formula, case, method, remark, result
an isolated pair of neutral N and I atoms, "lowest electronic state found, classical scattering by the repulsive part of the potential, by centre-of-mass energy", scalar-relativistic LDA, not checked against measurements, cross section for momentum transfer at an energy of 100 eV 3.11 Å²; cross section for momentum transfer at an energy of 300 eV 1.80 Å²; cross section for momentum transfer at an energy of 1000 eV 0.861 Å²; cross section for momentum transfer at an energy of 3000 eV 0.383 Å²
amorphous-phase InGaZnO4, "In atom (bonded to 5 O at 2.11 to 2.30 Å), defect-free, melt-quenched sample 7", LAK on r2SCAN geometries, "such values missed their lab check, which had only other elements; a learned potential made the glass", ¹¹⁵In NMR quadrupolar coupling parameter C_Q -133 MHz
Cl on O's site in amorphous In-Zn oxide (In:Zn = 5:1), mean over sites, r2SCAN, "a learned potential made the glass; not checked against measurements; some sites trap no further electrons; some of its traps are shallow in r2SCAN, and may ionise in a larger cell", Ec − ε(+1/-1) -1.70 eV
CoCl + O⁻ channel of DEA to gaseous CoOCl, -, CCSD(T)//ωB97X-D3(BJ), not checked against measurements; some of this molecule's thresholds have a large triples correction; spin-contaminated, thermodynamic threshold energy at 0 K 3.18 eV
reaction Ru(C2H5)Cp(CO)2(g) + 19/2 O2(g) → Ru(s) + 7 CO2(g) + 2 CO(g) + 5 H2O(g), -, optB88-vdW//rev-vdW-DF2, "this method missed its lab check, putting depositions too far uphill", "ΔE_rxn (electronic) -37.90 eV; ΔrG at 200 °C, pi = 1 bar for every gas -39.92 eV; ΔrG at 300 °C, pi = 1 bar for every gas -40.37 eV; ΔrG at 400 °C, pi = 1 bar for every gas -40.82 eV"
"amorphous Si3N4 (NH2: 4.3 nm⁻², NH: 4.3 nm⁻²)", "Hf atom (bonded to 4 F, and to 2 N of the surface) of intact adsorbed HfF4, adsorbed at a surface density of 0.86 × 10¹⁴ per cm²", PBEsol ΔSCF on r2SCAN+rVV10 geometries, "not checked against measurements; one small patch, and a learned potential made the glass; the surface is metastable, as it has a lower form; less sure for a transition metal in a compound", ΔBE(Hf 4f7/2) vs. gas-phase HfF4 (reference Hf bonded to 4 F) -4.07 eV
splitting of the silicon–fluorine bond of Si(SiH3)3–F (a cluster mimicking silicon etched with a halogen) by solvent water with assistance from HF, "3 additional explicit water molecules, 1 M etchant, associative mechanism", r2SCAN-D4/SMD//B3LYP-D4, this method missed its lab check; the change with temperature is unreliable, common logarithm of the transition-state theory (TST) rate per bond per second in 1 molar etchant at 80 °C 1.4
the reaction CoCl* + H* → Co* + HCl* on Co/Si-terminated CoSi(100), -, harmonic transition-state theory on rev-vdW-DF2, this method missed its lab check on barriers; the saddle is mainly another motion than the bond's breaking, "lg(kf/s⁻¹) at 200 °C, site-normalised, unit coverages -4.8; lg(kf/s⁻¹) at 300 °C, site-normalised, unit coverages -1.4; lg(kf/s⁻¹) at 400 °C, site-normalised, unit coverages 1.0; log₁₀(k_−1/s⁻¹), reverse step, per site with θ = 1 for each reacting adsorbate, T = 300 °C 12.6"
Ti(OiPr)4 adsorbed on bare Mo(110), "non-dissociative adsorption, θ = 0.65 nm⁻²", vdW-DF2, -, closest bonding distance of adsorbate O to surface Mo 2.22 Å
iridium, vacancy, r2SCAN, the same calculation in PBEsol missed its lab check, "elastic dipole P, with Pij = P δij (positive for expansion of the host) -12.5 eV"
c-indium oxide, "Nb replacing In, In site with C2 symmetry, charge state +2, free-carrier scattering neglected", HSE06 (partly with r2SCAN force constants) + T-matrix and Boltzmann transport, the same calculation in r2SCAN missed its lab check on dopants that give free carriers; the defect's scattering is probably a little low, "lattice contribution to the thermal conductivity at 300 K with 1 × 10¹⁷ defects per cm³ 12.8 W m-1 K-1; lattice thermal conductivity at 300 K for a defect concentration of 1 × 10¹⁸ cm⁻³ 12.7 W m-1 K-1; κph (T = 300 K, n_def = 1 × 10¹⁹ cm⁻³) 12.6 W m-1 K-1; phonon thermal conductivity at 300 K and a defect density of 1 × 10²⁰ cm⁻³ 11.7 W m-1 K-1; lattice part of the thermal conductivity at 300 K with 1 × 10²¹ defects per cm³ 8.33 W m-1 K-1"
tantalum substituting for molybdenum in a free-standing 2H Janus MoSSe single layer, -, HSE06, such values missed their lab check, ε(+1/0) − Ev -0.14 eV; Ec − ε(+1/0) 2.25 eV; (+1/0) transition level referenced to vacuum -6.21 eV; ε(0/-1) − Ev 0.66 eV; Ec − ε(0/-1) 1.44 eV; (0/-1) transition level referenced to vacuum -5.40 eV
amorphous oxide with a metal composition of In:Ga:Zn = 1:3:6, "Zn atom (bonded to 5 O; 3.34 Å from the defect) at interstitial H (charge -1; as H on metal; nearest metals Zn at 1.6 Å, Zn at 1.7 Å, Ga at 2.3 Å, Zn at 2.8 Å and In at 3.1 Å)", r2SCAN, "not checked against measurements; a learned potential made the glass; usually not the lowest form at this charge; without the cell's charged background, about 0.2 eV higher per unit of positive charge; with the core hole its sign may differ", initial-state Zn 1s core-level shift (CLS) from the mean Zn binding energy in the defect-free film -0.08 eV; initial-state Zn 1s core-level shift (CLS) from the same atom's binding energy in the pristine structure -0.18 eV
4H-silicon carbide, "C interstitial, N↑ − N↓ equivalent to 0 μB at q = +2 and 1 μB at q = +1", DD-r2SCAN, such values missed their lab check, FWHM at 0 K of the luminescence from electron capture by a centre of charge +2 0.42 eV
2-atom Co cluster on the bare m-HfO2(-111) surface, "lowest-lying isomer found, unreacted with the support", HSE06+D3(BJ)//r2SCAN+rVV10, the same calculation in r2SCAN+rVV10 missed its lab check, "per-atom atomisation energy of the adsorbed cluster into gas-phase atoms, leaving the clean slab 2.13 eV"
perovskite SrTiO3 with 2 Nb substituting for Ti and 1 Sr vacancy per 4 formula units, "stress-free C2 cell, most stable ordering found, pseudocubic frame with a ≤ b ≤ c", PBEsol, "the same calculation in r2SCAN+rVV10 missed its lab check; the cell is polar, so this may be a frozen ferroelectric's response; omits the quantum motion that keeps real SrTiO3 non-polar", frequency of the a-polarised soft phonon 31 cm-1; frequency of the soft mode polarized along b 109 cm-1; wavenumber of the soft transverse optical phonon polarised along c 57 cm-1; soft-mode fraction of the ionic dielectric constant along a 0.16; fraction of the b-axis ionic permittivity due to the soft mode 0.10; Δε_soft/ε_ion along c 0.13
"diamond(100)-(2×1), with one H on each dimer atom", surface C atom (bonded to H and 3 C; level with the surface's top heavy atom; one of 16 alike), HSE06 ΔSCF on r2SCAN+rVV10 geometries, -, "EB(C 1s) (E_vac = 0, calibrated to one experimental line) 288.47 eV; C 1s binding energy shift relative to the substrate peak 0.14 eV"
"SiOCN (amorphous, 11 at% H, model formula Si40O40N18C10H14)", "one NH3 molecule, at the migration bottleneck of one glass model, inside a ring with 7 Si, 2 N and 5 O members, centred 1.31 Å from the nearest atom before gas insertion, tightest contact 1.53 Å from guest H to host O", transition-state theory on r2SCAN+rVV10, not checked against measurements; the glass is a bond-switching model; may hold only below about 10^1 Pa; uncertain by an order of magnitude or more; a real film may be far more permeable, decimal logarithm of the permeability P (mol m⁻¹ s⁻¹ Pa⁻¹) of that simulation cell in the dilute-gas limit at 25 °C -35.3
amorphous In-Ga-Zn oxide (In:Ga:Zn = 2:2:1), "O atom (bonded to 1 In, 1 Ga and 2 Zn at 1.87 to 2.25 Å), defect-free, quenched sample 6", r2SCAN with semicore states, such values missed their lab check; a learned potential made the glass, ¹⁷O quadrupolar coupling constant C_Q -2.68 MHz
a-InGaO (In:Ga = 1:2), "In atom (bonded to 6 O; to 5 O without the defect; 3.75 Å from the defect) at interstitial H (charge -1; as H on metal; nearest metals In at 1.8 Å, Ga at 1.9 Å, Ga at 3.2 Å, In at 3.3 Å and Ga at 3.7 Å)", HSE06 on r2SCAN geometries, "such values missed their lab check, which had only other elements; a learned potential made the glass; usually not the lowest form at this charge", ¹¹⁵In NMR quadrupolar coupling parameter C_Q 346 MHz
Si4O5N2/Si(001) interface, "Si dangling bond (backed by three Si, a centre of the Pb family) near the interface, 0.9 Å into the Si from interface 1, total charge 0, reaction: Si• + HF → Si-F + H", RPBE + transition-state theory with a kT/h prefactor, "one path at one site in one model; a route with other bond changes is lower; the released atom ends up bonded, not free; not checked against measurements", "log10 kf (kf in s⁻¹, ZPE-corrected) at 125 °C 8.7; log10 kf (kf in s⁻¹, ZPE-corrected) at 400 °C 10.6; log10 of the backward rate constant in s⁻¹, including ZPE correction, at 125 °C -0.5; log10 of the backward rate constant in s⁻¹, including ZPE correction, at 400 °C 5.2"
silicon, "Mg substitutional, N↑ − N↓ equivalent to 1 μB at q = -1 and 0 μB at q = -2", r2SCAN, such values missed their lab check, Franck–Condon relaxation energy in charge state -1 after a vertical transition from charge state -2 0.05 eV; Huang–Rhys factor S for relaxation in charge state -1 from the geometry of charge state -2 2.3; effective phonon frequency ħΩ for charge state -1 in the -1/-2 configuration coordinate diagram 24 meV; Franck–Condon relaxation energy in charge state -2 after a vertical transition from charge state -1 0.13 eV; Huang–Rhys factor S for relaxation in charge state -2 from the geometry of charge state -1 4.4; effective phonon frequency ħΩ for charge state -2 in the -1/-2 configuration coordinate diagram 29 meV
polar orthorhombic (Pca21) Hf0.25Zr0.75O2 with Sr on 3.12% of the cation sites and compensating vacancies on 1.56% of the O sites, "stress-free, one quasi-random Zr24Hf7SrO63 cell", r2SCAN, not checked against measurements, "Hill bulk modulus, BH 199 GPa; isotropic aggregate shear modulus, (GV + GR)/2 101 GPa"
OH-terminated amorphous Al2O3 (7.2 OH nm⁻²), "reaction [C2H3O2]* + Mo(PhEt)2 → [C2H3O2]Mo(PhEt)* + PhEt (Mo(PhEt)2 = bis(ethylbenzene)molybdenum) at a full inhibitor layer of acetic acid (bound by AcOH + OH* → C2H3O2* + H2O; 5.4 per nm²), less one molecule per cell,, supercell area 1.11 nm², p_gas = 10 Pa", transition-state theory on HSE06-D3(BJ)//r2SCAN+rVV10, not checked against measurements; a higher saddle may lie on the way; an unconfirmed saddle; one patch of a glass that a learned potential made; the reference layer relaxed to a lower form; the slab has a lower form; with estimated vibrations, "log10 of the site-normalized net reaction rate in s⁻¹ at 150 °C, with competing channels neglected -13.8; log10 of the site-normalized net reaction rate in s⁻¹ at 250 °C, with competing channels neglected -11.2; log10 of the site-normalized net reaction rate in s⁻¹ at 350 °C, with competing channels neglected -9.5"